r2SCAN run on amorphous InGaZnO4 generated with a cooling rate of 270 K/ps, O atom (bonded to 2 Ga and 1 Zn; 3.14 Å from the defect) at an O vacancy holding one H (charge +1; as H on metal; the missing O was bonded to 2 In and 2 Zn; nearest metals Zn at 2.0 Å, Zn at 2.0 Å, In at 2.1 Å, Zn at 3.2 Å and Ga at 3.3 Å) (remark: such values missed their lab check; a learned potential made the glass; includes a lasting rearrangement of the glass) finished: ¹⁷O quadrupole coupling constant (C_Q) = 5.47 MHz, electric field gradient asymmetry parameter = 0.60